Computed values

(013)-oriented Rb₂GaAlSn₄ surface in P2₁, monoclinic / r2SCAN meta-GGA (remark: may be polar) / surface energy 0.43 J/m2
(100)-oriented RbVCl₆ surface in C2/c, monoclinic / r2SCAN+rVV10 / surface energy 0.24 J/m2
(211)-oriented Rb₃TbF₆ surface in I4/mmm, tetragonal / r2SCAN meta-GGA (remark: perhaps lowered by a distortion) / surface energy 0.09 J/m2
(0001)-oriented Li₂YScSe₂S₂ surface in R3̄m, rhombohedral / r2SCAN meta-GGA / surface energy 0.38 J/m2
BaSbO3 in R-3, (10-11) surface / r2SCAN meta-GGA / surface energy 0.34 J/m2
TeSe5 in P1, (1-10) surface / r2SCAN+rVV10 / surface energy 0.23 J/m2
(011̄1)-oriented HfTaCN surface in P3̄m1, trigonal / r2SCAN meta-GGA / surface energy 2.49 J/m2
(011̄8)-oriented Ti₄SiC₃ surface in R3̄m, rhombohedral / r2SCAN meta-GGA / surface energy 1.97 J/m2